DFT results

Formula	Space group	Functional	Magnetic moment [μB per atom]
PdCuRb2Cl5	P4/mmm	HSE06	0.00